Computed values

Compound; System; Functional; Remark; Result
Ag solute at the (112̄3)[11̄00] symmetrical tilt grain boundary in hcp Ru; 1 solute atom per 0.83 nm²; r²SCAN; "only its sign was checked against measurements; the host has moments that may be an artifact"; "free-surface minus interface segregation energy per solute atom (Rice-Wang, negative = embrittling), with the most stable site on either fracture surface -1.35 eV; change in the Griffith work of interfacial separation due to the solute (most stable site on either fracture surface) -0.26 J/m2"
Pca2₁ Hf₀.₅Zr₀.₅O₂ with 3.12% Sr on cation sites, compensated by vacancies on 1.56% of O sites; (001) film with ε_xx = ε_yy = +1% in the film plane, one Zr₁₆Hf₁₅SrO₆₃ SQS supercell, homogeneous reversal via space group Pbcm, O atoms traversing the cation planes; GGA-PBEsol; "the same calculation in r2SCAN+rVV10 missed its lab check; real films switch at far lower fields"; "E_c,int from the path's maximum slope, forward direction 16.7 MV/cm; ideal coercive field from the steepest point of the switching energy profile, backward 16.7 MV/cm"
(0001) face of beta-Si₃N₄ carrying 6.0 NH₂ sites and 6.0 NH sites per nm²; band of the symmetric N-H stretch of weakly hydrogen-bonded NH2 bonded to Si (2 modes per cell) at the reacting site after the step N-H* + Mo(NtBu)2(NMe2)2 → N-Mo(NtBu)2(NMe2)* + HNMe2, 1.5 nm² per periodic cell; r²SCAN+rVV10; "such values missed their lab check in r2SCAN+rVV10; the product may have lower forms"; "lowest harmonic frequency in the band 3456 cm⁻¹; max. harmonic freq. in the band 3482 cm⁻¹; harmonic vibrational frequency for an electric field normal to the surface 3469 cm⁻¹; harmonic frequency for in-plane polarization 3479 cm⁻¹"
a-InGaO (In:Ga = 1:5); "In atom (bonded to 5 O; to 6 O without the defect; 3.06 Å from the defect) at an O vacancy with two H 3.9 and 4.1 Å away (charge 0; as two H on metals; the missing O was bonded to 3 Ga; the metals nearest to the vacant site are Ga at 2.1 Å, Ga at 2.1 Å, Ga at 2.8 Å, Ga at 2.9 Å and Ga at 2.9 Å)"; HSE06 on r²SCAN geometries; "such values missed their lab check, which had only other elements; a learned potential made the glass; includes a lasting rearrangement of the glass; the sign means little, as η is near 1"; ¹¹⁵In NQCC (C_Q) -182 MHz